Computed values

[DD-PBE0 on HSE06 geometries] anatase O2Ti (I4_1/amd), Y-Y pair (Y_Ti–Y_Ti), charge -1, spin 1/2, about C1 symmetry, nucleus: O with 3 Ti at 1.91 to 1.99 Å, 2.6 Å from the atom with the most spin: ¹⁷O Fermi contact term = -12.2 MHz, anisotropic ¹⁷O hyperfine coupling constant b (A∥ = a + 2b) = -9.00 MHz, Voronoi spin population of the atom = 0.052 electrons
[HSE06 on r2SCAN geometries] amorphous InGaZnO4 quenched at 270 K/ps, Zn atom (bonded to 4 O; to 5 O without the defect; 1.73 Å from the defect) at an O vacancy with one H 4.0 Å away (charge -1; as H on metal; the missing O was bonded to 2 In and 1 Ga; the metals nearest to the vacant site are Zn at 1.7 Å, In at 2.0 Å, In at 2.5 Å, Zn at 3.0 Å and Ga at 3.5 Å) (remark: such values missed their lab check; a learned potential made the glass; it may ionize in a larger cell; metals trap two of the electrons, and in HSE06 such forms are almost never as stable as charge +1): ⁶⁷Zn quadrupolar coupling constant C_Q = -21.5 MHz
[rev-vdW-DF2] N2H4 adsorbed on Ru(10-15) precovered with 1.8 acac per nm², 1.69 nm² cell, acac: acetylacetonate (remark: this method missed its lab check on clean surfaces; the clean surface's cell may differ in width): change in adsorption energy relative to the clean surface (positive = weaker binding) = -0.51 eV
[r2SCAN ΔSCF] wurtzite GaN (P63mc), Ge on Ga's site next to Zn on Ga's site, charge 0, atom: Zn with 4 N at 2.00 to 2.07 Å, part of the defect (remark: such values missed their lab check, which had only other elements): Zn 2p XPS chemical shift vs. Zn on the Ga site (q = -1) = 0.50 eV, Zn 2p BE shift due to initial-state effects, relative to the Zn-on-Ga defect at q = -1 = 0.50 eV, final-state contribution to the Zn 2p core-level shift relative to Zn on the Ga site in charge state -1 = 0.00 eV
[one-shot HSE06 on r2SCAN+rVV10 orbitals and geometries] free-standing 6-cation-layer (10-11) slab of hexagonal P-3m1 La2O3, hkl for a 3.9 × 3.9 × 6.1 Å cell, 2×1 in-plane cell, +3 HF per face per 55 Å² (remark: not checked against measurements): specific surface energy (mean of both faces, relative to the crystal and free HF at 0 K) = -1.08 J/m², energy relative to bulk h-phase (P-3m1) and molecular HF at 0 K = -306.1 meV per cation, [E(slab + n HF) − E(bare slab) − n E(HF)]/n = -2.591 eV
[r2SCAN meta-GGA] additional C atom in a-Ru72B28, strongest binding site per cell, averaged across cells (remark: a most stable site has a host atom moved to another place, and a lower one may have been missed; a learned potential made the glass): nearest-neighbour distance of C = 1.98 angstrom, first-shell coordination number of C = 5.7
[HSE06 on r2SCAN geometries] one W interstitial in hydrogenated amorphous silicon carbide, a-SiC:H, at 42% H, E_F = (E_VBM + E_CBM)/2 (remark: not checked against measurements; the glass is a bond-switching model; no lower charge was tried): stable charge state q = 0.00 e
[HSE06 on r2SCAN geometries] amorphous InZnO_x (In/Zn = 5/1), O atom (bonded to 3 In and 1 Zn; to 3 In without the defect; 2.89 Å from the defect) at interstitial H (charge -1; as a hydroxyl; nearest metals In at 2.7 Å, In at 2.7 Å, In at 2.9 Å, In at 3.3 Å and In at 3.3 Å) (remark: such values missed their lab check; a learned potential made the glass; metals trap two of the electrons, and in HSE06 such forms are almost never as stable as charge +1; includes a lasting rearrangement of the glass): C_Q(¹⁷O) = -3.68 MHz
[harmonic transition-state theory on r2SCAN+rVV10//rev-vdW-DF2] decomposition of adsorbed SiF4 to adsorbed SiF3 and adsorbed F on silicon-terminated Mo3Si(110) with 14.8 preadsorbed silicon atoms per square nanometer, supercell area of 1.35 nm² (remark: the same calculation in rev-vdW-DF2 missed its lab check on clean surfaces' barriers; the surface itself rearranges; the layer rearranges into a higher form than its reference, and a lower one may exist; an adsorbed state may be short-lived; the layer has a lower arrangement that the search missed): log10 of the reverse reaction rate per site in s⁻¹ at unit coverages and 300 °C = -0.3
[r2SCAN meta-GGA] amorphous InGaO_x (In/Ga = 3/1), 13 O atoms (those within 4 Å of the defect) at an O vacancy (charge +2; the missing O was bonded to 3 In and 1 Ga; nearest metals In at 2.2 Å, Ga at 2.2 Å, In at 2.3 Å, In at 2.5 Å and In at 3.3 Å) (remark: not checked against measurements; a learned potential made the glass; the structure isn't a minimum in HSE06; without the cell's charged background, about 0.2 eV higher per unit of positive charge): average O 1s XPS binding-energy shift (initial-state approximation, referenced to the same atoms without the defect) = 0.45 eV
[DFT (PBEsol)] Si adatom on Ni/Si-terminated δ-Ni2Si(011), most stable termination, unreconstructed (remark: not checked against measurements; may depend on the cell's size; this ideal face wouldn't be stable in equilibrium): 300 °C effective formation energy referred to the bulk crystal at stoichiometry = 0.34 eV
[ωB97X-D3(BJ)] the reactant complex of the gas-phase oxidative addition Pt(CH3)2(CO) + HI → PtH(CH3)2I(CO), singlet: I-H bond length (bond that breaks during the reaction) = 1.61 angstrom, I–H Mayer BO (bond cleaved in the reaction) = 0.96, separation of the platinum and iodine atoms between which the reaction forms a bond = 2.67 angstrom, Pt-I MBO (bond formed on reaction) = 0.39, separation of the platinum and hydrogen atoms between which the reaction forms a bond = 3.30 angstrom, Pt-H MBO (bond formed on reaction) = 0.00